Simulation summary

[r²SCAN] Pt at the coincidence interface of Cu(111) with Ru(0001), substituting on the most open Cu site, one solute atom per 0.72 nm², matched at 13:12 surface cells, rotated by 16.1°, Ru strained by -2.7% and -2.7% (remark: not checked against measurements; an idealized interface, with no sites tried inside the Ru): segregation energy relative to a substitutional site in bulk Cu (negative = favorable segregation) = 0.14 eV
[r²SCAN] Cu (fcc) sigma-3 (112)[1-10] symmetric tilt grain boundary containing Cl, on the most open Cu site of the GB, 1 solute/0.63 nm² (remark: this method missed its lab check): segregation energy relative to a substitutional site in bulk Cu (negative = favorable segregation) = -0.49 eV